Simulation summary

According to r2SCAN+rVV10, an F atom (bonded to 2 W of the surface; one of 2 alike) of the adsorbed product of the step WF5* → WF4* + F* (earlier: WF6 dissociates at its bond to F) on W(110) (clean surface) (surface coverage 0.88 nm⁻²) (remark: the product may have lower forms) has a shortest F–W bond length to the surface of 2.11 Å, a d$_{max}$(F–W_surf) of 2.12 Å and a z − z(top heavy atom of the adsorbate-free surface) of 1.6 Å.